Computed values

Formula, Method, Remark, ΔZPE of adsorption [eV], q_ads (Bader) [e], Work function change upon adsorption at one adsorbate per 1.12 nm² [eV], Wavenumber of the stiffest harmonic adsorbate mode [cm-1]
SiH3N(CH3)2 adsorbed on Mo(110), rev-vdW-DF2, "some starts fell apart, so it may be short-lived", 0, -0.61, -0.60, 2991